First-principles data

Crystal & Space group & Method & Lowest zone-centre optic mode frequency (negative when imaginary) [1/cm] \\
\hline
Zr2PdSb3 & P-4m2 & MACE-MPA-0 (machine-learned potential) & 33.53 \\
ordered In0.25Ga0.75N & R3m & GFN1-xTB (tight binding) & 59.17 \\